Simulation summary

According to transition-state theory on PBEsol, a fluorine adatom on zirconium (0001) (remark: the same calculation in r2SCAN+rVV10 missed its lab check on barriers) has a surface-diffusion hop rate per path, lowest-barrier direction, 25 °C of 4e+07 s⁻¹, a surface-diffusion hop rate per path, lowest-barrier direction, 100 °C of 4.2e+08 s⁻¹, a surface-diffusion hop rate per path, lowest-barrier direction, 250 °C of 6.1e+09 s⁻¹ and a surface-diffusion hop rate per path, lowest-barrier direction, 400 °C of 2.7e+10 s⁻¹.
According to r2SCAN on HSE06 geometries, a fluorine–gallium defect pair (F_O–Ga_Al) in alpha-alumina (charge 0, spin 1/2, about C1 symmetry, nucleus: O with 3 Al at 1.82 to 1.92 Å and 1 Ga at 1.94 Å, 1.94 Å from the atom with the most spin) (remark: this charge is never the stable one; in a test radical the isotropic part was over 25% off the all-electron value) has an a_iso(¹⁷O) of -120 MHz and a ¹⁷O anisotropic hfi parameter (A∥ − a)/2 of -14.9 MHz.
According to HSE, P on Si's site next to a vacancy of O in ZrSiO4 in I41/amd (charge 0, spin 1/2, about Cs symmetry, nucleus: O with 1 P at 1.63 Å and 2 Zr at 2.16 to 2.25 Å, 4.31 Å from the atom with the most spin, mean of 2 alike) has an a_iso(¹⁷O) of -28.5 MHz, a ¹⁷O anisotropic hfi parameter (A∥ − a)/2 of -3.42 MHz, a ¹⁷O NQCC of -4.76 MHz, a quadrupole asymmetry parameter of 0.60, a site spin magnetisation (Voronoi-cell integration) of 0.022 electrons and a s-orbital spin population in the atom's PAW sphere of 0.003 electrons.
According to GGA-PBEsol, the band of the Mo-O stretch of O bonded to two Hf and Mo (mixed with the symmetric Hf-O stretch of O bonded to two Hf and Mo; one mode per cell) at the reacting site before the step O-MoF5* + H2O → O-MoF4(OH)* + HF (earlier: MoF6 binds at O-H and loses F as HF) on hydroxylated (-111)-oriented monoclinic HfO2 surface with 2.3 × 10¹⁴ terminal and 2.3 × 10¹⁴ bridging OH per cm² (A_cell = 1.3 nm²) (remark: such values missed their lab check in r2SCAN+rVV10; other bonds also changed, which the equation doesn't show) has a harmonic vibrational wavenumber ν̃ of 692 1/cm.
At the HISS level, an iron atom occupying a tin lattice site (Fe_Sn) in rutile tin dioxide (spin-polarized, total moment 3 μB at charge state +1 and 4 μB at charge state 0) (remark: a lower electronic state was found; such values missed their lab check) shows a relaxation energy in charge state +1, from the equilibrium geometry of charge state 0 of 0.79 eV, a HR factor, q = +1, starting at the q = 0 geometry of 15, an effective phonon frequency ħΩ for charge state +1 in the +1/0 configuration coordinate diagram of 45 meV, a relaxation energy in charge state 0, from the equilibrium geometry of charge state +1 of 0.98 eV, a HR factor, q = 0, starting at the q = +1 geometry of 17 and an effective phonon frequency ħΩ for charge state 0 in the +1/0 configuration coordinate diagram of 51 meV.
According to transition-state theory on rev-vdW-DF2 with r2SCAN+rVV10's prefactor, a lone nickel adatom on monolayer WS2 (remark: the same calculation in r2SCAN+rVV10 missed its lab check on barriers) has a surface-diffusion hop rate per path, lowest-barrier direction, 25 °C of 0.0064 s⁻¹, a surface-diffusion hop rate per path, lowest-barrier direction, 100 °C of 6.4 s⁻¹, a surface-diffusion hop rate per path, lowest-barrier direction, 250 °C of 17000 s⁻¹ and a surface-diffusion hop rate per path, lowest-barrier direction, 400 °C of 1.3e+06 s⁻¹.
According to r²SCAN, a Ga atom (bonded to 4 O; 3.80 Å from the defect) at an O vacancy holding one H (charge -1; as H on metal; the missing O was bonded to 1 In, 1 Ga and 2 Zn; nearest metals Ga at 1.7 Å, Zn at 1.9 Å, Zn at 1.9 Å, In at 2.6 Å and Ga at 3.2 Å) in a-InGaZnO (In:Ga:Zn = 4:2:3) (remark: such values missed their lab check; a learned potential made the glass; metals trap two of the electrons, and in HSE06 such forms are almost never as stable as charge +1) has a ⁷¹Ga quadrupolar coupling constant C_Q of 17.6 MHz and a η (EFG) of 0.54.
At the rev-vdW-DF2//r2SCAN+rVV10 level, the reaction Ga(NMe2)2* + F* → GaF(NMe2)2(g) at the added Ga atom (originally bonded to 6 F) on GaF3(01-12) plus one GaF3 unit (A = 2.01 nm² per surface cell) (remark: not checked against measurements; a state may be metastable) shows an etch product desorption energy of 3.64 eV.
According to ωB97M-V//ωB97X-D3(BJ), the reaction of MoF6 with HBr to form MoBrF5 and HF in the gas phase has an Eckart tunneling coefficient of the highest-lying transition state at 100 °C of 1.4, an Eckart tunneling coefficient of the highest-lying transition state at 200 °C of 1.2, an Eckart tunneling coefficient of the highest-lying transition state at 300 °C of 1.1 and an Eckart tunneling coefficient of the highest-lying transition state at 400 °C of 1.1.
At the HISS level, an O vacancy with added H near the interface of monoclinic HfO2(001) on amorphous SiO2 (at a depth of 2.0 Å in amorphous SiO2 from interface 1) (remark: one site in one model; a metastable level in HSE06; includes a wider rearrangement of the stack; the same calculation in HSE06 missed its lab check) shows a CTL (0/-1) relative to the m-HfO2 VBM of 4.37 eV.
At the r2SCAN with half a core hole level, the mean spectrum of 64 random O atoms in amorphous In-Ga mixed oxide with a molar In-to-Ga ratio of 1:5 (without defects, with a broadening of 1 eV, energy calibration based on the measured peak position of ZnO) (remark: not checked against measurements; a learned potential made the glass) shows an absolute height of the 1st of 2 peaks in the oxygen K-edge absorption spectrum of 1.02 Mb and an O K-edge absorption cross section at the 2nd of 2 peaks of 0.92 Mb.
According to r²SCAN, a Ga atom (bonded to 4 O; 3.19 Å from the defect) at an O vacancy holding one H (charge +1; as H on metal; the missing O was bonded to 2 Ga and 1 Zn; nearest metals Ga at 1.8 Å, Zn at 2.2 Å, Ga at 2.9 Å, Zn at 3.1 Å and Zn at 3.2 Å) in a-InGaZnO (In:Ga:Zn = 1:1:2) (remark: such values missed their lab check; a learned potential made the glass; includes a lasting rearrangement of the glass; the sign means little, as η is near 1) has a ⁷¹Ga quadrupolar coupling constant C_Q of 21.6 MHz and a η (EFG) of 1.
According to r2SCAN+rVV10, the removal of one surface atom as ZrH(g) on initially unpassivated ZrN(100) with hydrogen adsorbed to an areal density of 19.1 atoms/nm² (A = 0.84 nm² per surface cell) (remark: not checked against measurements; a rebuilt layer, which a real surface needn't reach; an upper bound) has a lowest removal energy found among the sites, with any ligands supplied by the surface of 8.86 eV.
At the ωB97M-V/SMD//B3LYP-D4 with no outer waters level, the aqueous-phase reaction of [Cd(CH2N5)(H2O)5]⁺ with CH2N5⁻ giving [Cd(CH2N5)2(H2O)4] + H2O (ligand, in any protonation state: 5-aminotetrazolate) (remark: this method missed its lab check; the method's mean absolute error on like measurements is 9.3 log units) shows a common logarithm of the equilibrium binding constant at 25 °C of 3.5 and a standard reaction Gibbs energy at 25 °C of -19.8 kJ mol⁻¹.
At the r2SCAN with half a core hole level, an O atom (neighbours Zn at 1.91 Å (which has 4 O), Zn at 1.97 Å (4 O), Zn at 2.02 Å (4 O), In at 2.25 Å (6 O)) in amorphous In-Zn mixed oxide with a molar In-to-Zn ratio of 1:5 (quenched structure 1, no defects, broadening of 1 eV, energy axis shifted so the ZnO peak matches experiment) (remark: not checked against measurements; a learned potential made the glass) shows an absolute height of the 1st of 4 peaks in the oxygen K-edge absorption spectrum of 1.05 Mb, an O K-edge absorption cross section at the 2nd of 4 peaks of 1.05 Mb, a σ_abs at the 3rd of 4 O K-edge peaks of 0.79 Mb and a photoabsorption cross-section σ at O K-edge peak 4 of 4 of 0.46 Mb.
At the HSE level, an aluminum–tin defect pair (Al_C–Sn_C) in diamond (carbon) (charge 0, spin 1/2, about Cs symmetry, nucleus: Al with 9 C at 1.76 to 2.25 Å and 1 Sn at 2.32 Å, part of the defect, 1.76 Å from the atom with the most spin) (remark: the isotropic part lacks core polarization) shows a smallest-magnitude principal value of the ²⁷Al hyperfine tensor of -36.8 MHz, a ²⁷Al principal hyperfine constant A_ii (middle in magnitude) of -61.3 MHz and a largest-magnitude principal component of A(²⁷Al) of -62.9 MHz.